Relaxed structures from a DFT study of these cases:
- MoF6 adsorbed on bare Ta(110)
- the reaction MoF6 → MoF4* + F* + F* on bare Ta(110)
- the reaction MoF6 → MoF4* + F* + F* (in which further bonds part too) on bare Ta(110)

They can include metastable forms and reference structures, such as a clean host or a free molecule. Learned potentials proposed many of the starting structures, and made any amorphous part.

A slab (F6MoTa64), relaxed in r2SCAN+rVV10 with the first 32 atoms held:
71
Lattice="11.4097 0 0 -3.8032 10.7572 0 0 0 25" pbc="T T F"
Ta 0.951 1.345 6
Ta 3.803 1.345 6
Ta 6.656 1.345 6
Ta 9.508 1.345 6
Ta 0 4.034 6
Ta 2.852 4.034 6
Ta 5.705 4.034 6
Ta 8.557 4.034 6
Ta -0.951 6.723 6
Ta 1.902 6.723 6
Ta 4.754 6.723 6
Ta 7.606 6.723 6
Ta -1.902 9.412 6
Ta 0.951 9.412 6
Ta 3.803 9.412 6
Ta 6.656 9.412 6
Ta 0 0 8.329
Ta 2.852 0 8.329
Ta 5.705 0 8.329
Ta 8.557 0 8.329
Ta -0.951 2.689 8.329
Ta 1.902 2.689 8.329
Ta 4.754 2.689 8.329
Ta 7.606 2.689 8.329
Ta -1.902 5.379 8.329
Ta 0.951 5.379 8.329
Ta 3.803 5.379 8.329
Ta 6.656 5.379 8.329
Ta -2.852 8.068 8.329
Ta 0 8.068 8.329
Ta 2.852 8.068 8.329
Ta 5.705 8.068 8.329
Ta 0.952 1.336 10.626
Ta 3.808 1.343 10.647
Ta 6.659 1.349 10.634
Ta 9.51 1.346 10.641
Ta -0.007 4.025 10.628
Ta 5.699 4.037 10.638
Ta 8.55 4.033 10.625
Ta 4.751 6.728 10.641
Ta 7.603 6.728 10.647
Ta -1.898 9.409 10.636
Ta 0.956 9.41 10.645
Ta 3.811 9.423 10.613
Ta 6.659 9.416 10.636
Ta 2.852 4.036 10.687
Ta -0.951 6.724 10.684
Ta 1.902 6.724 10.757
Ta 5.684 0.014 12.854
Ta 11.392 0.028 12.876
Ta 1.924 2.593 12.865
Ta -0.933 2.717 12.879
Ta 4.814 2.685 12.88
Ta 7.641 2.683 12.875
Ta 3.877 5.35 12.923
Ta 6.656 5.344 12.888
Ta 9.413 5.37 12.865
Ta 5.721 8.05 12.856
Ta -2.87 8.122 12.878
Ta -0.057 8.121 12.926
Ta -0.982 10.746 12.887
Ta 4.74 10.733 12.864
Ta 0.86 5.254 12.951
Ta 2.96 8.223 13.043
F 2.452 5.27 14.594
F 0.384 6.774 14.606
F 2.59 7.816 15.038
Mo 1.729 6.444 16.251
F 0.535 5.08 16.51
F 3.359 6.417 17.081
F 0.955 7.536 17.549

A slab (F6MoTa64), relaxed in r2SCAN+rVV10 with the first 32 atoms held:
71
Lattice="11.4097 0 0 -3.8032 10.7572 0 0 0 25" pbc="T T F"
Ta 0.951 1.345 6
Ta 3.803 1.345 6
Ta 6.656 1.345 6
Ta 9.508 1.345 6
Ta 0 4.034 6
Ta 2.852 4.034 6
Ta 5.705 4.034 6
Ta 8.557 4.034 6
Ta -0.951 6.723 6
Ta 1.902 6.723 6
Ta 4.754 6.723 6
Ta 7.606 6.723 6
Ta -1.902 9.412 6
Ta 0.951 9.412 6
Ta 3.803 9.412 6
Ta 6.656 9.412 6
Ta 0 0 8.329
Ta 2.852 0 8.329
Ta 5.705 0 8.329
Ta 8.557 0 8.329
Ta -0.951 2.689 8.329
Ta 1.902 2.689 8.329
Ta 4.754 2.689 8.329
Ta 7.606 2.689 8.329
Ta -1.902 5.379 8.329
Ta 0.951 5.379 8.329
Ta 3.803 5.379 8.329
Ta 6.656 5.379 8.329
Ta -2.852 8.068 8.329
Ta 0 8.068 8.329
Ta 2.852 8.068 8.329
Ta 5.705 8.068 8.329
Ta 0.948 1.348 10.627
Ta 3.799 1.332 10.643
Ta 6.638 1.325 10.642
Ta 0.011 4.028 10.629
Ta 8.556 4.051 10.639
Ta -0.928 6.729 10.608
Ta 1.933 6.701 10.641
Ta 4.769 6.717 10.643
Ta 7.608 6.745 10.643
Ta 0.955 9.402 10.644
Ta 9.491 1.346 10.672
Ta 2.871 4.014 10.66
Ta 5.71 4.02 10.698
Ta -1.903 9.421 10.678
Ta 3.8 9.405 10.677
Ta 6.646 9.417 10.653
Ta 11.344 0.046 12.828
Ta 10.449 2.698 12.829
Ta -1.843 5.443 12.818
Ta 6.658 5.449 12.838
Ta 2.778 0.078 12.922
Ta 1.835 2.693 12.896
Ta 7.593 2.71 12.917
Ta 1 5.341 12.875
Ta 3.827 5.353 12.899
Ta 0.051 7.969 12.906
Ta 2.976 7.951 12.869
Ta 5.767 8.056 12.897
Ta 1.862 10.7 12.947
Ta -2.814 8.075 12.953
Ta 8.51 0.014 13.223
Ta 4.676 2.589 13.193
F 1.516 8.896 14.206
F -1.247 9.105 14.266
Mo 6.52 1.266 15.025
F 7.661 2.958 14.992
F 4.977 2.608 15.232
F 8.281 0.205 15.256
F 1.79 10.699 16.003

A slab (F6MoTa64), relaxed in r2SCAN+rVV10 with the first 32 atoms held:
71
Lattice="11.4097 0 0 -3.8032 10.7572 0 0 0 25" pbc="T T F"
Ta 0.951 1.345 6
Ta 3.803 1.345 6
Ta 6.656 1.345 6
Ta 9.508 1.345 6
Ta 0 4.034 6
Ta 2.852 4.034 6
Ta 5.705 4.034 6
Ta 8.557 4.034 6
Ta -0.951 6.723 6
Ta 1.902 6.723 6
Ta 4.754 6.723 6
Ta 7.606 6.723 6
Ta -1.902 9.412 6
Ta 0.951 9.412 6
Ta 3.803 9.412 6
Ta 6.656 9.412 6
Ta 0 0 8.329
Ta 2.852 0 8.329
Ta 5.705 0 8.329
Ta 8.557 0 8.329
Ta -0.951 2.689 8.329
Ta 1.902 2.689 8.329
Ta 4.754 2.689 8.329
Ta 7.606 2.689 8.329
Ta -1.902 5.379 8.329
Ta 0.951 5.379 8.329
Ta 3.803 5.379 8.329
Ta 6.656 5.379 8.329
Ta -2.852 8.068 8.329
Ta 0 8.068 8.329
Ta 2.852 8.068 8.329
Ta 5.705 8.068 8.329
Ta 0.94 1.331 10.627
Ta 3.796 1.344 10.646
Ta 9.503 1.35 10.632
Ta 6.646 1.365 10.63
Ta 0.012 4.029 10.645
Ta 2.848 4.013 10.617
Ta 8.55 4.044 10.649
Ta 1.891 6.662 10.597
Ta -1.909 9.412 10.643
Ta 3.832 9.453 10.618
Ta 5.699 4.042 10.667
Ta -0.95 6.733 10.658
Ta 7.613 6.728 10.684
Ta 4.759 6.755 10.663
Ta 0.928 9.417 10.665
Ta 6.646 9.408 10.709
Ta 2.784 8.067 12.737
Ta 1.904 2.681 12.828
Ta -1.824 5.346 12.837
Ta 5.635 0.12 12.881
Ta 8.49 0.064 12.888
Ta 4.811 2.607 12.892
Ta -0.923 2.707 12.857
Ta 7.623 2.684 12.906
Ta 3.891 5.313 12.934
Ta 6.777 5.371 12.942
Ta -2.808 8.086 12.923
Ta -1.039 10.745 12.881
Ta 11.35 0.007 12.961
Ta -0.06 8.1 12.965
Ta 1.025 5.324 13.097
Ta 5.498 8.101 13.177
F 7.186 7.111 14.289
F 6.132 9.913 14.36
F 1.482 8.434 14.578
Mo 3.02 6.828 14.842
F 4.305 5.239 15.036
F 1.221 5.861 15.108
F 4.835 7.768 15.193

A slab (F6MoTa64), relaxed in r2SCAN+rVV10 with the first 32 atoms held:
71
Lattice="11.4097 0 0 -3.8032 10.7572 0 0 0 25" pbc="T T F"
Ta 0.951 1.345 6
Ta 3.803 1.345 6
Ta 6.656 1.345 6
Ta 9.508 1.345 6
Ta 0 4.034 6
Ta 2.852 4.034 6
Ta 5.705 4.034 6
Ta 8.557 4.034 6
Ta -0.951 6.723 6
Ta 1.902 6.723 6
Ta 4.754 6.723 6
Ta 7.606 6.723 6
Ta -1.902 9.412 6
Ta 0.951 9.412 6
Ta 3.803 9.412 6
Ta 6.656 9.412 6
Ta 0 0 8.329
Ta 2.852 0 8.329
Ta 5.705 0 8.329
Ta 8.557 0 8.329
Ta -0.951 2.689 8.329
Ta 1.902 2.689 8.329
Ta 4.754 2.689 8.329
Ta 7.606 2.689 8.329
Ta -1.902 5.379 8.329
Ta 0.951 5.379 8.329
Ta 3.803 5.379 8.329
Ta 6.656 5.379 8.329
Ta -2.852 8.068 8.329
Ta 0 8.068 8.329
Ta 2.852 8.068 8.329
Ta 5.705 8.068 8.329
Ta 3.813 1.349 10.63
Ta 6.629 1.345 10.633
Ta 9.486 1.336 10.642
Ta 0.947 1.359 10.634
Ta 7.582 6.697 10.633
Ta -1.87 9.453 10.565
Ta 0.011 4.037 10.652
Ta 5.705 4.048 10.666
Ta 8.534 4.035 10.661
Ta 2.848 4.052 10.651
Ta -0.95 6.749 10.667
Ta 1.908 6.719 10.664
Ta 4.736 6.736 10.673
Ta 0.954 9.388 10.67
Ta 3.795 9.405 10.653
Ta 6.637 9.421 10.664
Ta -2.821 8.17 12.74
Ta 5.624 0.007 12.864
Ta 8.509 0.004 12.919
Ta 0.006 0.077 12.853
Ta -0.883 2.594 12.882
Ta 1.985 2.629 12.866
Ta 4.742 2.724 12.897
Ta 7.474 2.766 12.873
Ta 0.994 5.327 12.897
Ta 3.773 5.408 12.904
Ta 2.808 8.091 12.903
Ta 5.63 8.149 12.933
Ta -0.922 10.72 12.857
Ta 9.466 5.449 12.952
Ta 6.651 5.355 13.155
Ta -0.133 8.029 13.301
F 8.864 1.888 14.247
F -0.56 4.303 14.205
F 7.29 8.212 14.475
Mo 8.83 6.719 14.996
F 6.957 5.835 15.165
F -0.645 7.79 15.234
F -1.627 5.596 16.156

A slab (F6MoTa64), relaxed in r2SCAN+rVV10 with the first 32 atoms held:
71
Lattice="11.4097 0 0 -3.8032 10.7572 0 0 0 25" pbc="T T F"
Ta 0.951 1.345 6
Ta 3.803 1.345 6
Ta 6.656 1.345 6
Ta 9.508 1.345 6
Ta 0 4.034 6
Ta 2.852 4.034 6
Ta 5.705 4.034 6
Ta 8.557 4.034 6
Ta -0.951 6.723 6
Ta 1.902 6.723 6
Ta 4.754 6.723 6
Ta 7.606 6.723 6
Ta -1.902 9.412 6
Ta 0.951 9.412 6
Ta 3.803 9.412 6
Ta 6.656 9.412 6
Ta 0 0 8.329
Ta 2.852 0 8.329
Ta 5.705 0 8.329
Ta 8.557 0 8.329
Ta -0.951 2.689 8.329
Ta 1.902 2.689 8.329
Ta 4.754 2.689 8.329
Ta 7.606 2.689 8.329
Ta -1.902 5.379 8.329
Ta 0.951 5.379 8.329
Ta 3.803 5.379 8.329
Ta 6.656 5.379 8.329
Ta -2.852 8.068 8.329
Ta 0 8.068 8.329
Ta 2.852 8.068 8.329
Ta 5.705 8.068 8.329
Ta 0.955 1.328 10.633
Ta 3.808 1.344 10.641
Ta 6.645 1.358 10.64
Ta 9.495 1.352 10.605
Ta 0.015 4.025 10.643
Ta 8.557 4.044 10.639
Ta 1.908 6.716 10.631
Ta 7.598 6.719 10.626
Ta -1.888 9.405 10.648
Ta 3.804 9.425 10.641
Ta 2.841 4.025 10.712
Ta 5.694 4.04 10.653
Ta -0.952 6.713 10.653
Ta 4.747 6.727 10.666
Ta 0.963 9.415 10.679
Ta 6.672 9.415 10.675
Ta 10.409 2.665 12.816
Ta -1.911 5.404 12.848
Ta -2.834 8.036 12.828
Ta -0.983 10.732 12.848
Ta 0.004 0.042 12.949
Ta 5.685 0.074 12.873
Ta 8.528 0.109 12.862
Ta 4.822 2.659 12.9
Ta 7.594 2.697 12.906
Ta 6.707 5.359 12.881
Ta 5.775 8.031 12.925
Ta 2.871 8.101 12.917
Ta 1.906 2.567 12.957
Ta 0.943 5.363 12.961
Ta 3.873 5.415 13.151
Ta 0.007 8.025 13.18
F 3.319 3.394 14.314
F 6.001 9.762 14.257
Mo 1.967 6.769 14.919
F 3.11 8.47 15.018
F 0.96 5.003 15.075
F 3.683 5.735 15.223
F 0.279 7.911 15.224

A slab (F6MoTa64), relaxed in r2SCAN+rVV10 with the first 32 atoms held:
71
Lattice="11.4097 0 0 -3.8032 10.7572 0 0 0 25" pbc="T T F"
Ta 0.951 1.345 6
Ta 3.803 1.345 6
Ta 6.656 1.345 6
Ta 9.508 1.345 6
Ta 0 4.034 6
Ta 2.852 4.034 6
Ta 5.705 4.034 6
Ta 8.557 4.034 6
Ta -0.951 6.723 6
Ta 1.902 6.723 6
Ta 4.754 6.723 6
Ta 7.606 6.723 6
Ta -1.902 9.412 6
Ta 0.951 9.412 6
Ta 3.803 9.412 6
Ta 6.656 9.412 6
Ta 0 0 8.329
Ta 2.852 0 8.329
Ta 5.705 0 8.329
Ta 8.557 0 8.329
Ta -0.951 2.689 8.329
Ta 1.902 2.689 8.329
Ta 4.754 2.689 8.329
Ta 7.606 2.689 8.329
Ta -1.902 5.379 8.329
Ta 0.951 5.379 8.329
Ta 3.803 5.379 8.329
Ta 6.656 5.379 8.329
Ta -2.852 8.068 8.329
Ta 0 8.068 8.329
Ta 2.852 8.068 8.329
Ta 5.705 8.068 8.329
Ta 3.808 1.332 10.64
Ta 6.643 1.308 10.606
Ta 9.478 1.337 10.648
Ta 2.862 4.03 10.642
Ta 0.006 4.052 10.646
Ta 8.571 4.056 10.649
Ta -0.935 6.722 10.649
Ta 1.909 6.717 10.631
Ta 4.763 6.74 10.641
Ta 7.601 6.733 10.638
Ta -1.882 9.415 10.633
Ta 0.965 9.394 10.643
Ta 3.797 9.419 10.638
Ta 0.956 1.334 10.68
Ta 5.696 4.041 10.673
Ta 6.656 9.415 10.675
Ta 3.82 5.431 12.838
Ta -2.821 8.053 12.781
Ta 8.533 0.048 12.939
Ta 2.02 2.583 12.921
Ta 7.519 2.601 12.861
Ta 4.662 2.682 12.883
Ta 10.394 2.734 12.932
Ta 0.951 5.352 12.911
Ta 6.596 5.454 12.924
Ta 0.035 8.015 12.902
Ta 2.822 8.095 12.863
Ta -0.841 10.67 12.903
Ta 1.948 10.746 12.916
Ta 5.66 8.096 12.962
Ta -3.76 10.712 12.99
Ta -1.845 5.429 13.083
F 1.501 0.909 14.305
F 0.696 3.57 14.272
F 6.118 9.841 14.345
F 7.025 4.044 14.516
Mo 8.95 3.005 14.971
F 9.226 5.043 15.108
F 9.679 1.638 16.012

A slab (F6MoTa64), relaxed in r2SCAN+rVV10 with the first 32 atoms held:
71
Lattice="11.4097 0 0 -3.8032 10.7572 0 0 0 25" pbc="T T F"
Ta 0.951 1.345 6
Ta 3.803 1.345 6
Ta 6.656 1.345 6
Ta 9.508 1.345 6
Ta 0 4.034 6
Ta 2.852 4.034 6
Ta 5.705 4.034 6
Ta 8.557 4.034 6
Ta -0.951 6.723 6
Ta 1.902 6.723 6
Ta 4.754 6.723 6
Ta 7.606 6.723 6
Ta -1.902 9.412 6
Ta 0.951 9.412 6
Ta 3.803 9.412 6
Ta 6.656 9.412 6
Ta 0 0 8.329
Ta 2.852 0 8.329
Ta 5.705 0 8.329
Ta 8.557 0 8.329
Ta -0.951 2.689 8.329
Ta 1.902 2.689 8.329
Ta 4.754 2.689 8.329
Ta 7.606 2.689 8.329
Ta -1.902 5.379 8.329
Ta 0.951 5.379 8.329
Ta 3.803 5.379 8.329
Ta 6.656 5.379 8.329
Ta -2.852 8.068 8.329
Ta 0 8.068 8.329
Ta 2.852 8.068 8.329
Ta 5.705 8.068 8.329
Ta 0.957 1.344 10.629
Ta 3.814 1.339 10.642
Ta 9.511 1.349 10.603
Ta 6.662 1.355 10.641
Ta 5.698 4.031 10.644
Ta 8.554 4.04 10.629
Ta 1.893 6.712 10.642
Ta 7.598 6.732 10.642
Ta -1.903 9.405 10.645
Ta 3.809 9.421 10.64
Ta 6.664 9.423 10.64
Ta 0 4.034 10.652
Ta 2.839 4.024 10.693
Ta -0.956 6.708 10.692
Ta 4.742 6.725 10.686
Ta 0.955 9.402 10.684
Ta 8.594 0.056 12.839
Ta 6.653 5.335 12.827
Ta -0.994 10.741 12.829
Ta 5.679 0.036 12.853
Ta 11.389 0.048 12.89
Ta 1.926 2.628 12.937
Ta 4.862 2.634 12.898
Ta 7.658 2.686 12.89
Ta 10.434 2.656 12.858
Ta 0.941 5.366 12.949
Ta 9.442 5.381 12.937
Ta 2.879 8.106 12.94
Ta 5.749 8.058 12.854
Ta 8.468 8.152 12.9
Ta 3.808 5.375 13.164
Ta -0.004 8.071 13.164
F 3.364 3.362 14.32
F -1.757 6.981 14.32
Mo 1.939 6.777 14.929
F 3.117 8.438 15.037
F 0.77 5.121 15.088
F 3.631 5.698 15.235
F 0.357 8.012 15.235

A slab (F6MoTa64), relaxed in r2SCAN+rVV10 with the first 32 atoms held:
71
Lattice="11.4097 0 0 -3.8032 10.7572 0 0 0 25" pbc="T T F"
Ta 0.951 1.345 6
Ta 3.803 1.345 6
Ta 6.656 1.345 6
Ta 9.508 1.345 6
Ta 0 4.034 6
Ta 2.852 4.034 6
Ta 5.705 4.034 6
Ta 8.557 4.034 6
Ta -0.951 6.723 6
Ta 1.902 6.723 6
Ta 4.754 6.723 6
Ta 7.606 6.723 6
Ta -1.902 9.412 6
Ta 0.951 9.412 6
Ta 3.803 9.412 6
Ta 6.656 9.412 6
Ta 0 0 8.329
Ta 2.852 0 8.329
Ta 5.705 0 8.329
Ta 8.557 0 8.329
Ta -0.951 2.689 8.329
Ta 1.902 2.689 8.329
Ta 4.754 2.689 8.329
Ta 7.606 2.689 8.329
Ta -1.902 5.379 8.329
Ta 0.951 5.379 8.329
Ta 3.803 5.379 8.329
Ta 6.656 5.379 8.329
Ta -2.852 8.068 8.329
Ta 0 8.068 8.329
Ta 2.852 8.068 8.329
Ta 5.705 8.068 8.329
Ta 0.952 1.341 10.63
Ta 3.796 1.343 10.631
Ta 9.502 1.35 10.643
Ta 6.644 1.352 10.65
Ta 0.002 4.03 10.65
Ta 8.546 4.044 10.65
Ta -0.945 6.726 10.636
Ta 1.91 6.717 10.641
Ta 7.606 6.731 10.63
Ta -1.902 9.413 10.636
Ta 0.95 9.406 10.635
Ta 6.66 9.414 10.63
Ta 2.863 4.03 10.661
Ta 5.689 4.044 10.746
Ta 4.762 6.714 10.662
Ta 3.808 9.412 10.65
Ta 1.874 2.689 12.849
Ta 7.641 2.666 12.839
Ta 5.696 8.097 12.848
Ta 2.868 0.009 12.864
Ta 8.593 0.012 12.887
Ta 10.461 2.653 12.887
Ta -1.876 5.381 12.865
Ta 0.941 5.409 12.873
Ta -0.018 8.08 12.882
Ta 2.819 8.066 12.873
Ta 8.554 8.051 12.863
Ta 1.909 10.731 12.862
Ta -3.795 10.752 12.878
Ta 4.683 2.564 13.084
Ta 3.743 5.42 13.059
Ta 6.749 5.49 13.081
F 4.975 2.92 15.084
F 6.511 5.11 15.082
F 4.002 5.243 15.122
Mo 5.197 4.399 16.489
F 6.613 3.434 17.129
F 3.761 3.791 17.479
F 5.288 5.948 17.495

A slab (F6MoTa64), relaxed in r2SCAN+rVV10 with the first 32 atoms held:
71
Lattice="11.4097 0 0 -3.8032 10.7572 0 0 0 25" pbc="T T F"
Ta 0.951 1.345 6
Ta 3.803 1.345 6
Ta 6.656 1.345 6
Ta 9.508 1.345 6
Ta 0 4.034 6
Ta 2.852 4.034 6
Ta 5.705 4.034 6
Ta 8.557 4.034 6
Ta -0.951 6.723 6
Ta 1.902 6.723 6
Ta 4.754 6.723 6
Ta 7.606 6.723 6
Ta -1.902 9.412 6
Ta 0.951 9.412 6
Ta 3.803 9.412 6
Ta 6.656 9.412 6
Ta 0 0 8.329
Ta 2.852 0 8.329
Ta 5.705 0 8.329
Ta 8.557 0 8.329
Ta -0.951 2.689 8.329
Ta 1.902 2.689 8.329
Ta 4.754 2.689 8.329
Ta 7.606 2.689 8.329
Ta -1.902 5.379 8.329
Ta 0.951 5.379 8.329
Ta 3.803 5.379 8.329
Ta 6.656 5.379 8.329
Ta -2.852 8.068 8.329
Ta 0 8.068 8.329
Ta 2.852 8.068 8.329
Ta 5.705 8.068 8.329
Ta 0.936 1.311 10.624
Ta 9.493 1.348 10.636
Ta 2.872 4.062 10.603
Ta 1.925 6.735 10.631
Ta 7.612 6.702 10.63
Ta -1.899 9.39 10.626
Ta 3.825 9.417 10.643
Ta 6.665 9.41 10.616
Ta 6.657 1.347 10.656
Ta 3.813 1.358 10.665
Ta -0.008 4.03 10.694
Ta 5.706 4.039 10.716
Ta 8.548 4.016 10.661
Ta -0.937 6.713 10.651
Ta 4.771 6.719 10.653
Ta 0.963 9.42 10.667
Ta 1.89 2.655 12.796
Ta 9.473 5.415 12.833
Ta -0.945 10.754 12.792
Ta 8.613 0.006 12.88
Ta 7.638 2.617 12.929
Ta 2.908 8.034 12.85
Ta -0.026 8.115 12.939
Ta 5.745 8.08 12.871
Ta 8.539 8.061 12.883
Ta 7.62 10.664 12.872
Ta 1.966 10.751 12.944
Ta 10.403 2.648 12.955
Ta 3.794 5.403 12.996
Ta 6.716 5.369 12.972
Ta 0.965 5.481 13.035
Ta 4.711 2.591 13.199
F 1.503 9.019 14.271
F 6.42 3.778 14.353
F 0.572 2.691 14.562
Mo 2.553 3.918 14.846
F 0.959 5.185 15.087
F 4.077 5.266 15.097
F 4.204 2.699 15.212

A slab (F6MoTa64, net moment 1.9 μB), relaxed in r2SCAN+rVV10 with the first 32 atoms held:
71
Lattice="11.4097 0 0 -3.8032 10.7572 0 0 0 25" pbc="T T F"
Ta 0.951 1.345 6
Ta 3.803 1.345 6
Ta 6.656 1.345 6
Ta 9.508 1.345 6
Ta 0 4.034 6
Ta 2.852 4.034 6
Ta 5.705 4.034 6
Ta 8.557 4.034 6
Ta -0.951 6.723 6
Ta 1.902 6.723 6
Ta 4.754 6.723 6
Ta 7.606 6.723 6
Ta -1.902 9.412 6
Ta 0.951 9.412 6
Ta 3.803 9.412 6
Ta 6.656 9.412 6
Ta 0 0 8.329
Ta 2.852 0 8.329
Ta 5.705 0 8.329
Ta 8.557 0 8.329
Ta -0.951 2.689 8.329
Ta 1.902 2.689 8.329
Ta 4.754 2.689 8.329
Ta 7.606 2.689 8.329
Ta -1.902 5.379 8.329
Ta 0.951 5.379 8.329
Ta 3.803 5.379 8.329
Ta 6.656 5.379 8.329
Ta -2.852 8.068 8.329
Ta 0 8.068 8.329
Ta 2.852 8.068 8.329
Ta 5.705 8.068 8.329
Ta 0.953 1.337 10.626
Ta 3.809 1.343 10.646
Ta 6.659 1.349 10.636
Ta 9.51 1.347 10.641
Ta -0.008 4.023 10.626
Ta 5.699 4.038 10.637
Ta 8.549 4.034 10.626
Ta 4.751 6.729 10.638
Ta 7.603 6.728 10.646
Ta -1.896 9.409 10.637
Ta 0.957 9.411 10.639
Ta 3.809 9.421 10.616
Ta 6.659 9.417 10.636
Ta 2.851 4.035 10.689
Ta -0.95 6.723 10.689
Ta 1.901 6.723 10.758
Ta 5.684 0.005 12.851
Ta 11.391 0.031 12.875
Ta 1.927 2.589 12.872
Ta -0.93 2.718 12.879
Ta 4.818 2.685 12.876
Ta 7.642 2.683 12.875
Ta 0.856 5.246 12.95
Ta 6.66 5.343 12.887
Ta 3.879 5.35 12.922
Ta 9.403 5.37 12.872
Ta 5.716 8.049 12.851
Ta -0.053 8.128 12.923
Ta 8.532 8.128 12.877
Ta -0.985 10.749 12.887
Ta 4.738 10.734 12.861
Ta 2.957 8.215 13.059
F 2.457 5.225 14.565
F 0.306 6.747 14.566
F 2.633 7.757 15.045
Mo 1.693 6.421 16.26
F 0.632 4.918 16.445
F 3.156 6.187 17.384
F 0.993 7.719 17.392

A slab (F6MoTa64, net moment 1.9 μB), relaxed in r2SCAN+rVV10 with the first 32 atoms held:
71
Lattice="11.4097 0 0 -3.8032 10.7572 0 0 0 25" pbc="T T F"
Ta 0.951 1.345 6
Ta 3.803 1.345 6
Ta 6.656 1.345 6
Ta 9.508 1.345 6
Ta 0 4.034 6
Ta 2.852 4.034 6
Ta 5.705 4.034 6
Ta 8.557 4.034 6
Ta -0.951 6.723 6
Ta 1.902 6.723 6
Ta 4.754 6.723 6
Ta 7.606 6.723 6
Ta -1.902 9.412 6
Ta 0.951 9.412 6
Ta 3.803 9.412 6
Ta 6.656 9.412 6
Ta 0 0 8.329
Ta 2.852 0 8.329
Ta 5.705 0 8.329
Ta 8.557 0 8.329
Ta -0.951 2.689 8.329
Ta 1.902 2.689 8.329
Ta 4.754 2.689 8.329
Ta 7.606 2.689 8.329
Ta -1.902 5.379 8.329
Ta 0.951 5.379 8.329
Ta 3.803 5.379 8.329
Ta 6.656 5.379 8.329
Ta -2.852 8.068 8.329
Ta 0 8.068 8.329
Ta 2.852 8.068 8.329
Ta 5.705 8.068 8.329
Ta 0.954 1.337 10.626
Ta 3.809 1.343 10.647
Ta 6.659 1.349 10.635
Ta 9.51 1.347 10.641
Ta -0.008 4.023 10.626
Ta 5.699 4.038 10.637
Ta 8.549 4.034 10.626
Ta 4.751 6.729 10.639
Ta 7.603 6.728 10.646
Ta -1.896 9.409 10.637
Ta 0.958 9.411 10.638
Ta 3.809 9.421 10.615
Ta 6.659 9.417 10.636
Ta 2.852 4.034 10.689
Ta -0.95 6.723 10.689
Ta 1.901 6.723 10.758
Ta 5.683 0.005 12.85
Ta 11.392 0.031 12.875
Ta 1.928 2.588 12.873
Ta -0.93 2.718 12.879
Ta 4.818 2.686 12.877
Ta 7.642 2.683 12.875
Ta 3.877 5.348 12.923
Ta 6.659 5.343 12.886
Ta 9.405 5.369 12.872
Ta 5.717 8.049 12.851
Ta -0.053 8.129 12.921
Ta 8.532 8.127 12.876
Ta -0.985 10.749 12.888
Ta 4.738 10.734 12.862
Ta 0.857 5.247 12.95
Ta 2.958 8.216 13.058
F 2.456 5.225 14.568
F 0.306 6.749 14.565
F 2.637 7.758 15.043
Mo 1.684 6.433 16.26
F 0.612 4.937 16.447
F 3.132 6.209 17.404
F 0.971 7.755 17.358

A slab (F6MoTa64, net moment 0.3 μB), relaxed in r2SCAN+rVV10 with the first 32 atoms held:
71
Lattice="11.4097 0 0 -3.8032 10.7572 0 0 0 25" pbc="T T F"
Ta 0.951 1.345 6
Ta 3.803 1.345 6
Ta 6.656 1.345 6
Ta 9.508 1.345 6
Ta 0 4.034 6
Ta 2.852 4.034 6
Ta 5.705 4.034 6
Ta 8.557 4.034 6
Ta -0.951 6.723 6
Ta 1.902 6.723 6
Ta 4.754 6.723 6
Ta 7.606 6.723 6
Ta -1.902 9.412 6
Ta 0.951 9.412 6
Ta 3.803 9.412 6
Ta 6.656 9.412 6
Ta 0 0 8.329
Ta 2.852 0 8.329
Ta 5.705 0 8.329
Ta 8.557 0 8.329
Ta -0.951 2.689 8.329
Ta 1.902 2.689 8.329
Ta 4.754 2.689 8.329
Ta 7.606 2.689 8.329
Ta -1.902 5.379 8.329
Ta 0.951 5.379 8.329
Ta 3.803 5.379 8.329
Ta 6.656 5.379 8.329
Ta -2.852 8.068 8.329
Ta 0 8.068 8.329
Ta 2.852 8.068 8.329
Ta 5.705 8.068 8.329
Ta 0.949 1.34 10.633
Ta 6.663 1.342 10.641
Ta 0.012 4.03 10.624
Ta 2.882 4.025 10.643
Ta 8.568 4.026 10.648
Ta -0.951 6.72 10.612
Ta 4.761 6.721 10.633
Ta 7.603 6.723 10.641
Ta -1.914 9.413 10.638
Ta 0.955 9.412 10.64
Ta 6.644 9.422 10.648
Ta 3.808 1.331 10.687
Ta 9.507 1.361 10.709
Ta 5.726 4.029 10.655
Ta 1.911 6.715 10.675
Ta 3.801 9.42 10.657
Ta 1.945 2.713 12.808
Ta 6.625 5.388 12.85
Ta -0.07 8.053 12.794
Ta 0.921 5.336 12.934
Ta -1.857 5.422 12.854
Ta 3.838 5.357 12.897
Ta 5.752 8.037 12.856
Ta -2.84 8.065 12.897
Ta 2.938 8.067 12.926
Ta -3.74 10.69 12.898
Ta -1.028 10.747 12.872
Ta -0.853 2.728 12.953
Ta 7.629 2.709 12.96
Ta 1.872 10.705 12.971
Ta 4.812 2.728 13.181
Ta 4.717 10.699 13.154
F 10.325 1.119 14.316
F 2.385 6.394 14.257
Mo 6.663 1.318 14.945
F 8.016 2.845 15.07
F 1.573 10.496 15.079
F 8.216 0.042 15.235
F 5.001 2.507 15.225
